DFT results

Compound, Space group, Case, Method, Remark, Result
GeSiCSn, P63mc, "Al substituting for Ge, 1 in 8", r²SCAN, -, substitutional energy 0.7 eV
MgCd4Se2Te3, I-4m2, "(100) surface, 4.5 Å film", MACE-MPA-0 (machine-learned potential), -, γ_surf 0.2 J m-2
NbC, -, "(001) film, about 11 Å thick, with Hf for the outermost Nb", GGA-PBEsol, doubtful, WF 3.3 eV
PtPI, "P3m1, #156", "2D form, 4 layers thick", PBE+D3(BJ), -, cleavage energy 0.8 J m-2